Simulation summary

Zn$_4$MnTe$_5$ (I$\bar{4}$, No. 82) by r2SCAN+rVV10 => m$_h$ (∥ ab) 0.73 m0, hole effective mass along c 0.63 m0
CuScSnSe$_3$ (Pnma, No. 62) by r2SCAN meta-GGA => Sc quadrupolar coupling constant C$_Q$ (absolute value) 3.14 MHz, highest ν$_{NQR}$(Sc) 0.614 MHz, EFG V$_{zz}$ (Sn) 12.3 ×10²¹ V/m², electric field gradient asymmetry η at the tin nucleus 0.90
SnNb$_4$Se$_8$ (C2/m, No. 12) by r2SCAN+rVV10 => EFG V$_{zz}$ (Sn) 1.72 ×10²¹ V/m², electric field gradient asymmetry η at the tin nucleus 0.45
LiHgO (C2/m) by r2SCAN+rVV10 => EFG V$_{zz}$ (Li) 0.28 ×10²¹ V/m², electric field gradient asymmetry η at the lithium nucleus 0.76, Li quadrupolar coupling constant C$_Q$ (absolute value) 0.271 MHz, highest ν$_{NQR}$(Li) 0.148 MHz, EFG V$_{zz}$ (O) 8.62 ×10²¹ V/m², electric field gradient asymmetry η at the oxygen nucleus 0.27
C$_4$H$_{10}$N$_4$O$_2$ (P2$_1$/c, No. 14) by r2SCAN+rVV10 shifted to the HSE06 gap => energy at which direct absorption first reaches 1 per micrometre 5.92 eV, calculated energy difference ΔE (absorption onset minus band gap) 0.16 eV, energy at which direct absorption first reaches 10 per micrometre 6.07 eV, α at 589 nm (direct transitions only) 0.00 per μm, ideal solar cell efficiency η (thickness L = 0.5 μm, direct absorption) 0.0 %
C$_4$H$_9$NO$_3$ (P2$_1$2$_1$2$_1$, No. 19) by HSE06 hybrid DFT => calculated smallest valence-to-conduction band separation at the same k-point 6.98 eV, calculated band gap including spin-orbit coupling 6.94 eV
MgZn$_2$TeO$_6$ (C2/c, No. 15) by r2SCAN meta-GGA => m$_h$ at 19° to the (100) plane normal 1.9 m0, m$_h$* (19° from c) 6.5 m0, hole effective mass along b 16 m0
ZrAu$_5$Zn$_4$ (P4/mmm, No. 123) by r2SCAN meta-GGA => absolute local spin moment on Zr including SOC 0.40 Bohr magnetons
K$_2$NaCrO$_4$ (I$\bar{4}$, No. 82) by HSE06 hybrid DFT => calculated smallest valence-to-conduction band separation at the same k-point 2.67 eV
Cr$_2$NiRu (I4/mmm, No. 139) by r2SCAN meta-GGA => number of 3d electrons per chromium atom in filled states 5.0, barycentre of the filled part of the Cr 3d band referenced to the Fermi energy -2.08 eV, number of 3d electrons per nickel atom in filled states 8.8, barycentre of the filled part of the Ni 3d band referenced to the Fermi energy -2.05 eV, number of 4d electrons per ruthenium atom in filled states 7.4, barycentre of the filled part of the Ru 4d band referenced to the Fermi energy -2.82 eV
MnGaF$_5$ (Immm, No. 71) by r2SCAN+U => separation of the two highest valence bands in the VBM spin channel 0.87 eV
LiCuSnO$_4$ (C2/m, No. 12) by HSE06 hybrid DFT => calculated smallest valence-to-conduction band separation at the same k-point 2.55 eV, calculated band gap including spin-orbit coupling 2.36 eV
HfFe5P3 (P21/m) by r2SCAN meta-GGA => calculated band gap including spin-orbit coupling 0.00 eV
CdSnBr4 (C2/m) by r2SCAN+rVV10 => effective mass of holes at 5° to the ab-plane normal 0.51 m0, hole effective mass along b 1.3 m0, hole eff. mass (5° from a) 1.7 m0
Zr$_2$Cr$_2$Si$_2$C (C2/m, No. 12) by r2SCAN meta-GGA => PDOS(E$_F$) of zirconium 4d orbitals per eV per atom of Zr 0.54, PDOS(E$_F$) of chromium 3d orbitals per eV per atom of Cr 0.73, PDOS(E$_F$) of silicon 3p orbitals per eV per atom of Si 0.11, PDOS(E$_F$) of carbon 2p orbitals per eV per atom of C 0.055
RbBaCl$_3$ (R3c, No. 161) by r2SCAN+rVV10 => average Bader volume of Rb 28.5 Å³, average Bader volume of Ba 27.8 Å³, average Bader volume of Cl 39.1 Å³